According to PET-OMat-S (machine-learned potential), HfO8Si3 (No. 12) has an atomic volume of 9.1 A^3/atom.
According to PBEsol, GeSi4C (P3m1) (-1% biaxial strain in the (0001) plane) has an atomic volume of 16.8 A^3/atom.
According to r2SCAN, InN4Sc2Y (No. 139) has an atomic volume of 12.6 A^3/atom.
At the LDA level, ZrTiO4 (zirconium titanate) (No. 65) shows an atomic volume of 11.3 A^3/atom.
At the PBE level, TiTaSiGe (Pmmm) (-3% biaxial strain in the (010) plane) shows an atomic volume of 15.3 A^3/atom.
At the SevenNet-l3i5 (machine-learned potential) level, As4Fe (No. 15) shows an atomic volume of 18.7 A^3/atom.
At the PET-OMAD-S (machine-learned potential) level, O4SiSn (No. 47) (under 10 GPa) shows an atomic volume of 9.7 A^3/atom.
At the PBEsol level, AuInSe2 (No. 156) shows an atomic volume of 27.4 A^3/atom.
According to PBEsol, As3Ga4Sb (No. 215) (under uniaxial strain of +1.5% in the [110] direction) has an atomic volume of 24.3 A^3/atom.
According to PET-OMat-S+D3(BJ) (machine-learned potential), Cd2MgO6Zn3 (No. 8) (under 5 GPa) has an atomic volume of 12.9 A^3/atom.
At the PET-OMat-S (machine-learned potential) level, BiCo6InN2 (No. 123) shows an atomic volume of 11.9 A^3/atom.
At the PBE level, Ca4Co4GeSi2 (Cmcm) shows an atomic volume of 19.2 A^3/atom.